r2SCAN run on rhombohedral beryllium sulfide in R3m (remark: signs depend on the cell's orientation) finished: piezoelectric strain coefficient d15 = 1.7 pC/N, piezoelectric strain coefficient d22 = -0.9 pC/N, piezoelectric strain coefficient d31 = 0.8 pC/N, piezoelectric strain coefficient d33 = -1.6 pC/N
r2SCAN run on tetragonal BeGeAs2 in I-42d (remark: signs depend on the cell's orientation) finished: piezoelectric strain coefficient d14 = -2.0 pC/N, piezoelectric strain coefficient d36 = -2.1 pC/N
r²SCAN+U and PBEsol+U run on orthorhombic MnCu2YSr2O7 in Ima2 (remark: signs depend on the cell's orientation) finished: piezoelectric strain coefficient d15 = -2.3 pC/N, piezoelectric strain coefficient d24 = -1.6 pC/N, piezoelectric strain coefficient d31 = -2.5 pC/N, piezoelectric strain coefficient d32 = 0.9 pC/N, piezoelectric strain coefficient d33 = 0.5 pC/N
r2SCAN run on tetragonal aluminum monoxycarbide in I-42d (remark: signs depend on the cell's orientation) finished: piezoelectric strain coefficient d14 = -1.5 pC/N, piezoelectric strain coefficient d36 = -1.1 pC/N
r2SCAN run on tetragonal ZnMgGeO4 in P4122 (remark: signs depend on the cell's orientation) finished: piezoelectric strain coefficient d14 = -0.3 pC/N
r²SCAN+rVV10 and r²SCAN run on Zn2In2S5 in R3m (remark: signs depend on the cell's orientation) finished: piezoelectric strain coefficient d15 = -6.6 pC/N, piezoelectric strain coefficient d22 = -0.6 pC/N, piezoelectric strain coefficient d31 = 2.1 pC/N, piezoelectric strain coefficient d33 = -13.4 pC/N
r2SCAN run on tetragonal Sc2VO8As in I-4m2 (remark: signs depend on the cell's orientation) finished: piezoelectric strain coefficient d15 = -2.4 pC/N, piezoelectric strain coefficient d31 = 1.6 pC/N
r²SCAN+rVV10 and r²SCAN run on GaSiAsS in P3m1 (remark: signs depend on the cell's orientation) finished: piezoelectric strain coefficient d15 = 0.4 pC/N, piezoelectric strain coefficient d22 = 0.8 pC/N, piezoelectric strain coefficient d31 = 0.5 pC/N, piezoelectric strain coefficient d33 = -2.3 pC/N
r2SCAN run on AgZn2AlO4 in I-42m (remark: signs depend on the cell's orientation) finished: piezoelectric strain coefficient d14 = -13.9 pC/N, piezoelectric strain coefficient d36 = -10.9 pC/N
r²SCAN+rVV10 and r²SCAN run on rhombohedral Bi2Ge2Te5 in R3m (remark: signs depend on the cell's orientation) finished: piezoelectric strain coefficient d15 = -8.0 pC/N, piezoelectric strain coefficient d22 = -12.9 pC/N, piezoelectric strain coefficient d31 = 4.7 pC/N, piezoelectric strain coefficient d33 = -22.1 pC/N
r2SCAN run on rhombohedral TiIn2MgO6 in R3 (remark: signs depend on the cell's orientation) finished: piezoelectric strain coefficient d11 = -3.5 pC/N, piezoelectric strain coefficient d14 = 6.7 pC/N, piezoelectric strain coefficient d15 = -11.5 pC/N, piezoelectric strain coefficient d22 = -2.5 pC/N, piezoelectric strain coefficient d31 = -0.1 pC/N, piezoelectric strain coefficient d33 = -7.8 pC/N
r²SCAN and HSE06 run on orthorhombic Ru2Ca2O7 in Ima2 (remark: signs depend on the cell's orientation) finished: piezoelectric strain coefficient d15 = 3.3 pC/N, piezoelectric strain coefficient d24 = 1.6 pC/N, piezoelectric strain coefficient d31 = 1.1 pC/N, piezoelectric strain coefficient d32 = -1.3 pC/N, piezoelectric strain coefficient d33 = 1.7 pC/N
r²SCAN+rVV10 and r²SCAN run on monoclinic AlAgP2S6 in C2 (remark: signs depend on the cell's orientation) finished: piezoelectric strain coefficient d34 = 2.2 pC/N, piezoelectric strain coefficient d36 = -0.1 pC/N
r2SCAN run on orthorhombic Li5Rb2B7O14 in Ama2 (remark: signs depend on the cell's orientation) finished: piezoelectric strain coefficient d15 = -2.6 pC/N, piezoelectric strain coefficient d24 = -0.2 pC/N, piezoelectric strain coefficient d31 = -1.7 pC/N, piezoelectric strain coefficient d32 = -1.1 pC/N, piezoelectric strain coefficient d33 = 3.1 pC/N
r²SCAN and PBEsol+U run on orthorhombic ZrMnSr2S5 in Cmc21 (remark: signs depend on the cell's orientation) finished: piezoelectric strain coefficient d15 = 9.8 pC/N, piezoelectric strain coefficient d24 = 3.8 pC/N, piezoelectric strain coefficient d31 = -1.7 pC/N, piezoelectric strain coefficient d32 = -3.1 pC/N, piezoelectric strain coefficient d33 = 21.7 pC/N
r²SCAN and HSE06 run on defect chalcopyrite manganese thiogallate (remark: signs depend on the cell's orientation) finished: piezoelectric strain coefficient d14 = -2.6 pC/N, piezoelectric strain coefficient d15 = 0.1 pC/N, piezoelectric strain coefficient d31 = -1.4 pC/N, piezoelectric strain coefficient d36 = -6.4 pC/N
r2SCAN run on orthorhombic GaCuTeS in I212121 (remark: signs depend on the cell's orientation) finished: piezoelectric strain coefficient d14 = 1.0 pC/N, piezoelectric strain coefficient d25 = 2.1 pC/N, piezoelectric strain coefficient d36 = 1.2 pC/N
r²SCAN+rVV10 and r²SCAN run on orthorhombic germanium difluoride in P212121 (remark: signs depend on the cell's orientation) finished: piezoelectric strain coefficient d14 = 18.3 pC/N, piezoelectric strain coefficient d25 = 21.1 pC/N, piezoelectric strain coefficient d36 = 32.6 pC/N
r2SCAN run on CuAu-type GaInP2 (remark: signs depend on the cell's orientation) finished: piezoelectric strain coefficient d15 = 1.1 pC/N, piezoelectric strain coefficient d31 = 0.8 pC/N
r²SCAN+rVV10 and r²SCAN run on wurtzite copper(I) iodide (remark: signs depend on the cell's orientation) finished: piezoelectric strain coefficient d15 = -3.5 pC/N, piezoelectric strain coefficient d31 = -1.4 pC/N, piezoelectric strain coefficient d33 = 2.2 pC/N
r2SCAN run on chalcopyrite copper aluminum disulfide in I-42d (remark: signs depend on the cell's orientation) finished: piezoelectric strain coefficient d14 = 2.7 pC/N, piezoelectric strain coefficient d36 = 2.2 pC/N
r²SCAN+rVV10 and r²SCAN run on monoclinic GaInZnTe2Se2 in C2 (remark: signs depend on the cell's orientation) finished: piezoelectric strain coefficient d14 = -1.2 pC/N, piezoelectric strain coefficient d16 = -5.5 pC/N, piezoelectric strain coefficient d21 = -2.2 pC/N, piezoelectric strain coefficient d22 = -1.1 pC/N, piezoelectric strain coefficient d23 = 3.5 pC/N, piezoelectric strain coefficient d25 = -3.2 pC/N
r²SCAN+U and HSE06 run on orthorhombic SrV2O10P2 in Fdd2 (remark: signs depend on the cell's orientation) finished: piezoelectric strain coefficient d15 = -5.4 pC/N, piezoelectric strain coefficient d24 = -1.4 pC/N, piezoelectric strain coefficient d31 = -5.8 pC/N, piezoelectric strain coefficient d32 = 1.4 pC/N, piezoelectric strain coefficient d33 = 0.4 pC/N
r2SCAN run on cubic Zn4B6O12Te in I-43m (remark: signs depend on the cell's orientation) finished: piezoelectric strain coefficient d14 = -0.4 pC/N
r²SCAN+rVV10 and r²SCAN run on BaAgAuGeS4 in C2 (remark: signs depend on the cell's orientation) finished: piezoelectric strain coefficient d34 = 8.5 pC/N, piezoelectric strain coefficient d36 = 12.7 pC/N
r²SCAN+U and HSE06 run on monoclinic Fe3B7O14 in Cc (remark: signs depend on the cell's orientation) finished: piezoelectric strain coefficient d31 = -0.1 pC/N, piezoelectric strain coefficient d32 = -0.2 pC/N, piezoelectric strain coefficient d33 = -1.4 pC/N, piezoelectric strain coefficient d35 = 0.2 pC/N
r²SCAN+U and HSE06 run on monoclinic V3FeO8 in Cm (remark: signs depend on the cell's orientation) finished: piezoelectric strain coefficient d11 = -2.2 pC/N, piezoelectric strain coefficient d12 = 0.7 pC/N, piezoelectric strain coefficient d13 = -1.0 pC/N, piezoelectric strain coefficient d15 = -3.1 pC/N, piezoelectric strain coefficient d24 = 2.9 pC/N, piezoelectric strain coefficient d26 = 3.9 pC/N
r2SCAN run on triclinic lanthanum disilicate in P1 (remark: signs depend on the cell's orientation) finished: piezoelectric strain coefficient d21 = -1.1 pC/N, piezoelectric strain coefficient d22 = 0.4 pC/N, piezoelectric strain coefficient d23 = 2.5 pC/N, piezoelectric strain coefficient d24 = 0.5 pC/N, piezoelectric strain coefficient d25 = 3.1 pC/N, piezoelectric strain coefficient d26 = 4.2 pC/N
r2SCAN run on tetragonal InPt2Zr2Sb in I-42d (remark: signs depend on the cell's orientation) finished: piezoelectric strain coefficient d14 = 0.5 pC/N, piezoelectric strain coefficient d36 = 0.6 pC/N
r2SCAN run on CuAlTeSe in I212121 (remark: signs depend on the cell's orientation) finished: piezoelectric strain coefficient d14 = -0.1 pC/N, piezoelectric strain coefficient d25 = 0.1 pC/N, piezoelectric strain coefficient d36 = -0.6 pC/N
r2SCAN run on monoclinic magnesium iodate in P21 (remark: signs depend on the cell's orientation) finished: piezoelectric strain coefficient d14 = 2.8 pC/N, piezoelectric strain coefficient d16 = 38.6 pC/N, piezoelectric strain coefficient d21 = -0.2 pC/N, piezoelectric strain coefficient d22 = 41.2 pC/N, piezoelectric strain coefficient d23 = -3.6 pC/N, piezoelectric strain coefficient d25 = 2.0 pC/N
r²SCAN and HSE06 run on trigonal Ru2Sr4O9 in P321 (remark: signs depend on the cell's orientation) finished: piezoelectric strain coefficient d11 = 0.3 pC/N, piezoelectric strain coefficient d14 = -0.9 pC/N